{"formula": "BaH₂S₂", "sg": "No. 166", "xc": "r2SCAN+rVV10", "magnetization M [μB/atom]": 0.00}
{"formula": "BeCsB₃N₄", "sg": "No. 194", "xc": "DFT (r2SCAN)", "magnetization M [μB/atom]": 0.00}